Calculated properties

Mg5Zn3WSi3O17 [P1] was studied in r²SCAN, where its modulus of elasticity in shear equals 54 GPa and its Young's modulus of elasticity equals 134 GPa.

BaSrAl2Ge2N6 [Pmc21] was studied in HSE06, where its calculated minimum direct energy gap equals 3.52 eV, its calculated Eg (with SOC) equals 3.33 eV, its density equals 5.25 g/cm^3 and its decomposition energy (negative if stable) equals 35 meV atom⁻¹.

Within r2SCAN+U, a CaFe2Sb2P6O24(0001) slab [R-3] is found to have an ionisation energy of 8.29 eV.

Ga2GeO5 [Pnma] was studied in HSE06, where its calculated minimum direct energy gap equals 4.43 eV.

Ru3Sc2Si [P63/mmc] was studied in r²SCAN (remark: the magnetic order is undecided), where its max. atomic moment equals 0.69 Bohr magnetons, its μ0M equals 0.22 T, its absolute DOS spin polarization at EF equals 4 % and its energy advantage of parallel spin alignment over the best alternative arrangement equals 2 meV per magnetic atom.

Within r2SCAN+rVV10, BiY2RbTe2 [P-3m1] is found to have a calculated bandgap energy of 0.48 eV.

Within r²SCAN, the hydrogen interstitial in SnPt2Tb [P63/mmc] (remark: 4f moments left out) is found to have an interstitial hydrogen binding energy of 0.23 eV, a relaxation volume Ω_rel of an interstitial hydrogen atom of 3.5 Å³ and a net spin moment change of the simulation cell after inserting one hydrogen atom of 0.00 Bohr magnetons.

SnBaAs2 [I4/mcm] was studied in r2SCAN+rVV10, where its bulk modulus K equals 45 GPa.

a SnAgSbTe3(10-11) slab [P3m1] was studied in r²SCAN (remark: perhaps lowered by a distortion), where its surface energy σ equals 0.24 J m⁻².

In2AgLiS4 [I-4] was studied in r²SCAN, where its calculated bandgap energy equals 1.75 eV.

MoTi7N8 [Fm-3m] was studied in r²SCAN, where its modulus of elasticity in shear equals 192 GPa and its Young's modulus of elasticity equals 475 GPa.

Within r2SCAN+rVV10, NbCuCs2Te4 [Fddd] is found to have a volume of 38.7 A^3/atom.

Zr7Te12 [P3m1] was studied in r²SCAN, where its bulk modulus K equals 42 GPa.

CdNiHf2O7 [Cmcm] was studied in r²SCAN, where its modulus of elasticity in shear equals 108 GPa and its Young's modulus of elasticity equals 276 GPa.

BaVO3Cl [Pnma] was studied in r²SCAN, where its calculated bandgap energy equals 2.51 eV.

Within r²SCAN, B6O [R-3m] is found to have a density of 2.62 g/cm^3, a decomposition energy (negative if stable) of -41 meV atom⁻¹ and a cohesive energy of 6.47 eV/atom. As measured, it has a density of 2.601 g/cm³.

Mn4OsPd27 [Pm-3m] was studied in r²SCAN (remark: the magnetic order is undecided), where its net magnetic moment μ equals 0.03 μ_B/atom.

RbIn3Mo12Se5S7 [Pm] was studied in r2SCAN+rVV10, where its ΔEf equals -0.64 eV/atom.

CsCl-type AlPt was studied in r²SCAN, where its volume equals 14.4 A^3/atom.

Within r²SCAN, a Sn3Pt2Mg(100) slab [P-4m2] is found to have a workfunction of 4.47 eV.

Within r²SCAN, palmierite-type strontium orthovanadate is found to have an optical permittivity ε_opt of 3.59, a lowest optical phonon frequency ω_opt(Γ) of -67 cm-1 and a maximum zone-center phonon frequency with LO-TO splitting of 973 cm-1.

NbThB4 [Cmmm] was studied in r²SCAN, where its modulus of elasticity in shear equals 173 GPa and its Young's modulus of elasticity equals 407 GPa.

Within r²SCAN, Ir2BaGeSi [P4/nmm] is found to have a net magnetic moment μ of 0.00 μ_B/atom.

RuTlTeO6 [P-31c] was studied in r²SCAN, where its bulk modulus K equals 57 GPa.